DFT results

We ran DFT (PBEsol) on Zr4TaAl3 in I4/mcm and found that its energy of formation is -0.36 eV per atom. We ran r2SCAN+U on triclinic CuWO4 and found that its energy of formation is -1.74 eV per atom. Measurements on it find a formation enthalpy of -1105 kJ/mol (298 K). We ran r2SCAN+rVV10 on Ce2CoCuGe4 in Amm2 and found that its energy of formation is -0.64 eV per atom. We ran r2SCAN+rVV10 on BaY2O4 in Pnma and found that its energy of formation is -3.65 eV per atom. When MgBe2Te3 in Cmc21 is calculated with r2SCAN+rVV10, the energy of formation is -0.62 eV per atom. We ran r2SCAN meta-GGA on Sc5Pt6Cd in Immm and found that its energy of formation is -1.20 eV per atom. When K2C2 in I41/acd is calculated with r2SCAN meta-GGA, the energy of formation is 0.14 eV per atom. When Ba2BiSbO6 in R-3 is calculated with r2SCAN meta-GGA, the energy of formation is -2.23 eV per atom. When Cu2SiTe3 in Imm2 is calculated with r2SCAN+rVV10, the energy of formation is -0.09 eV per atom. When ε-Bi2O3 in Pccn is calculated with r2SCAN meta-GGA, the energy of formation is -1.28 eV per atom. As measured, Bi2O3 (P21/c) has a formation enthalpy of -573.9 kJ/mol, or -1.19 eV/atom. When Cd2ZnS3 in Imm2 is calculated with r2SCAN meta-GGA, the energy of formation is -0.86 eV per atom. When Zr6ON in R-3 is calculated with r2SCAN meta-GGA, the energy of formation is -1.28 eV per atom. We ran r2SCAN meta-GGA on LiGd5 in Pmma and found that its energy of formation is 0.08 eV per atom. We ran r2SCAN meta-GGA on AgSbTeO2F6 in P21/c and found that its energy of formation is -1.89 eV per atom. When BiInO4 in Cmmm is calculated with r2SCAN meta-GGA, the energy of formation is -1.30 eV per atom. We ran r2SCAN meta-GGA on Tb2NiSi in Amm2 and found that its energy of formation is -0.66 eV per atom.